{"formula": "Cu3TiSe4", "sg": "P-43m", "case": "(100) surface plane", "xc": "r2SCAN meta-GGA", "surface energy σ [J/m²]": 0.5}
{"formula": "Ni3PdSn4", "sg": "P21/m", "case": "(012) surface plane, no spin", "xc": "r2SCAN meta-GGA", "WF [eV]": 4.4}
{"formula": "cristobalite-like germanium diselenide", "sg": "I-42d", "case": "(110) surface plane", "xc": "band alignment in G0W0 (on r2SCAN's bands)", "ionization energy (G0W0) [eV]": 6.94, "electron affinity χ of the lowest-energy surface from G_0W_0 [eV]": 4.17}
{"formula": "CdI2-type vanadium diiodide", "xc": "r2SCAN+rVV10", "interlayer sliding barrier [meV/Å^2]": 1.09}